amorphous SiO2 with a surface OH density of 4.1 nm⁻², band of the skeletal bend at Si bonded to C and three O (mixed with the symmetric Si-O stretch of O bonded to two Si; the higher in wavenumber of 2 such; one mode per cell) at the reacting site after the step O-H* + SiPh(OMe)3 → O-SiPh(OMe)2* + MeOH, 1.5 nm² cell by r²SCAN+rVV10 (remark: one small patch, and a learned potential made the glass; the product may have lower forms; less sure, as it couples to atoms that were held) -> fraction of the band's vibrational character from the assigned motion 19 %
amorphous InGaZnO4 with a surface OH density of 6.9 nm⁻², band of the bend of OH bonded to Al and Zn (mixed with the bend of OH bonded to two Zn; the higher in wavenumber of 2 such; one mode per cell) at the reacting site after the step O-AlCl2* + H2O → O-AlCl(OH)* + HCl (earlier: AlCl3 monomer binds at O-H and loses Cl as HCl), 1.2 nm² cell by r²SCAN+rVV10 (remark: one small patch, and a learned potential made the glass; noisy force constants; the product may have lower forms) -> fraction of the band's vibrational character from the assigned motion 52 %
clean Si(001)-2×1, band of the rock of GeH2 bonded to Ge (mixed with the rock of GeH2 bonded to two Ge; one mode per cell) at the reacting site after the step Ge2H6(g) → Ge2H5* + H* (at neighbouring atoms of two dimers in one row (bare Si and bare Ge)), 2.4 nm² cell by r²SCAN+rVV10 (remark: the product may have lower forms) -> fraction of the band's vibrational character from the assigned motion 50 %
pristine Ir(111) slab, band of the in-plane vibration of H bonded to three Ir (mixed with the wag of SiH2 bonded to three Ir; the higher in wavenumber of 2 such; one mode per cell) at the reacting site before the step SiH3* → SiH2* + H* (earlier: SiH4 dissociates at its bond to H), 1.0 nm² cell by r²SCAN+rVV10 (remark: one H had left the Si atom beforehand, which the equation doesn't show) -> fraction of the band's vibrational character from the assigned motion 66 %
AlN(10-10), with one OH on each top Al and one H on each top N, band of the bend of OH bonded to Al (mixed with the Al-O stretch of OH bonded to Al; 4 modes per cell) at the reacting site before the step O-H* + HfCl4 → O-HfCl3* + HCl, 0.9 nm² cell by r²SCAN+rVV10 -> fraction of the band's vibrational character from the assigned motion 62 %
(0001) face of beta-Si3N4 carrying 6.0 NH2 sites and 6.0 NH sites per nm², band of the symmetric Mo-F stretch of F bonded to Mo (mixed with the motion of the slab's own bonds; one mode per cell) at the reacting site after the step N-H* + MoF6 → N-MoF5* + HF, 1.5 nm² cell by r²SCAN+rVV10 (remark: other bonds also changed, which the equation doesn't show; the product may have lower forms; less sure, as it couples to atoms that were held) -> fraction of the band's vibrational character from the assigned motion 40 %